Simulation summary

Crystal & Space group & Case & Theory & Remark & Result \\
\hline
Al$_{10}$Cu$_{2}$MoFeLa$_{2}$ & C2 & - & HSE06 & doubtful: it includes the strain energy of another functional's geometry & enthalpy of mixing ΔH$_{mix}$ from the Imm2 end members LaFeCuAl$_{5}$ and LaMoCuAl$_{5}$ -42.38 meV/atom \\
Ru$_{2}$Al$_{3}$ intermetallic & I4/mmm & (101)-oriented surface, 6.0 Å film & PET-MAD-S 1.6 (machine-learned potential) & - & E$_{surf}$ 2.70 J m⁻² \\